First-principles data

formula  system  functional  remark  theoretical mean energy of the second-lowest majority-spin impurity band in the gap above the valence band edge [eV]  theoretical second-lowest majority-spin gap impurity band minimum relative to the VBM [eV]  theoretical upper band edge of the second-lowest majority-spin defect band in the gap, relative to the valence band top [eV]  filling of the second-lowest spin-majority impurity band within the gap [%]  fraction of the second-lowest majority-spin impurity band in the gap localized on W [%]  contribution of the neighbors of W to the second-lowest majority-spin impurity band in the gap [%]
Pmc21 MgZnO₂ doped with 2.6×10^21 cm^-3 W on Zn sites (12.5% substitution)  ordered alloy, periodic array of neutral dopants, at the undoped r2SCAN lattice, site symmetry m, no spin-orbit coupling  LAK on r2SCAN geometries  not checked against measurements; the host is distorted throughout the cell; another form is close in energy, and other methods may prefer it; the valence band edge is ill-defined  2.57  2.46  2.66  100  72  16